[perturbation theory (r2SCAN)] CdAs2Cl2 (R-3m), temperature: 900, bands: hse06, carriers: electrons, doping: 19: ε_inf specified in the AMSET settings = 6.0